Calculations on Co on Al's site in alpha-Al2O3 (space group R-3c) (charge -2, spin 1, about C3 symmetry, nucleus: Al with 6 O at 1.80 to 2.08 Å, 2.72 Å from the atom with the most spin, mean of 3 alike) with DD-PBE0 on HSE06 geometries (remark: the isotropic part lacks core polarization) yield an isotropic ²⁷Al hyperfine coupling a of -0.92 MHz and an axial ²⁷Al hyperfine coupling b (A∥ = a + 2b) of 0.93 MHz.